First-principles data

## Ni-for-Al substitution at the Σ5 (310)[001] symmetric tilt grain boundary in RhAl of CsCl type, substitutional at the most compressed Al site, one solute per 0.84 nm²
r2SCAN results
remark: not checked against measurements
segregation energy from a substitutional site in bulk RhAl (negative if bound): 0.45 eV

## Ti-for-Rh substitution at the coincidence-site-lattice interface of RhAl(110) with O-terminated α-quartz SiO$_{2}$(0001), most compressed Rh site substituted (one solute per 1.25 nm²), 10:6 commensurate cells, misorientation 0°, SiO$_{2}$ strains 0.9% and -1.1%
r2SCAN results
remark: not checked against measurements; an idealized interface, with no sites tried inside the SiO2; the partner has distorted
segregation energy from a substitutional site in bulk RhAl (negative if bound): -1.22 eV